Calculations on ferroelectric LiTaO3 [R3c] with r2SCAN+rVV10 yield a volumetric mass density of 7.53 g/cc, an energy relative to competing phases of -38 meV atom⁻¹ and a cohesive energy E_c of 6.68 eV atom⁻¹. In the lab, it shows a density of 7.45 g/cm³ (trigonal, single crystal, 298 K). Calculations on trigonal IrMg4La [P3221, #154] with r²SCAN yield a volumetric mass density of 5.13 g/cc, a cohesive energy E_c of 3.28 eV atom⁻¹ and a N(E_F) of 0.615 per eV per atom. Calculations on hexagonal MoN2 (molybdenum dinitride) [P-6m2, #187] with r²SCAN yield a volumetric mass density of 7.26 g/cc, an energy relative to competing phases of 40 meV atom⁻¹ and a cohesive energy E_c of 5.46 eV atom⁻¹. With r²SCAN, we obtain for orthorhombic GdSeO3Cl [Pnma, #62] a volumetric mass density of 4.61 g/cc, an energy relative to competing phases of -48 meV atom⁻¹ and a cohesive energy E_c of 4.91 eV atom⁻¹. With r²SCAN, we obtain for orthorhombic Rh3NiB3 [Pnma, #62] a volumetric mass density of 9.73 g/cc, an energy relative to competing phases of 96 meV atom⁻¹, a cohesive energy E_c of 5.94 eV atom⁻¹ and a N(E_F) of 0.51 per eV per atom. With r²SCAN, we obtain for monoclinic OsZr3Ca8O16 [C2/m, #12] a volumetric mass density of 4.74 g/cc, an energy relative to competing phases of 31 meV atom⁻¹ and a cohesive energy E_c of 6.30 eV atom⁻¹. Calculations on tetragonal Pt2ErSi2 [P4/nmm, #129] with r²SCAN yield a volumetric mass density of 12.05 g/cc, an energy relative to competing phases of -53 meV atom⁻¹ and a N(E_F) of 0.43 per eV per atom. Calculations on orthorhombic Rh48W15Ca [Fmm2, #42] with GGA-PBEsol yield a volumetric mass density of 14.41 g/cc, an energy relative to competing phases of 8 meV atom⁻¹ and a N(E_F) of 0.71 per eV per atom. Calculations on orthorhombic TaK3S4 [Pnma, #62] with r2SCAN+rVV10 yield a volumetric mass density of 3.09 g/cc, an energy relative to competing phases of -197 meV atom⁻¹ and a cohesive energy E_c of 4.41 eV atom⁻¹. With r2SCANh, we obtain for triclinic HfCa16Ge15O48 [P-1, #2] a volumetric mass density of 5.34 g/cc and an energy relative to competing phases of 64 meV atom⁻¹. With r2SCAN+rVV10, we obtain for AlSb [F-43m] a volumetric mass density of 4.23 g/cc, an energy relative to competing phases of -234 meV atom⁻¹ and a cohesive energy E_c of 3.50 eV atom⁻¹. In the lab, it shows a density of 4.28 g/cm³ and a cohesive energy of 160 kcal/mol (ZnS type, atomization enthalpy at 298 K, thermochemical cycle). Calculations on rhombohedral Hf4BN2 [R-3m, #166] with GGA-PBEsol yield a volumetric mass density of 13.03 g/cc, an energy relative to competing phases of 99 meV atom⁻¹ and a N(E_F) of 0.49 per eV per atom. With r²SCAN, we obtain for CaAlTaO5 [C2/c] a volumetric mass density of 5.41 g/cc, an energy relative to competing phases of 7 meV atom⁻¹ and a cohesive energy E_c of 6.80 eV atom⁻¹. Calculations on cubic distrontium silicide [Fm-3m, #225] with r²SCAN yield a volumetric mass density of 3.04 g/cc, an energy relative to competing phases of 6 meV atom⁻¹ and a cohesive energy E_c of 3.21 eV atom⁻¹. With r²SCAN, we obtain for Ca3Al8ZrO16 [Cm] a volumetric mass density of 3.94 g/cc, an energy relative to competing phases of 94 meV atom⁻¹ and a cohesive energy E_c of 6.28 eV atom⁻¹. Calculations on tetragonal ZnPrSbO [P4/nmm, #129] with r2SCAN+rVV10 yield a volumetric mass density of 6.86 g/cc and an energy relative to competing phases of -59 meV atom⁻¹.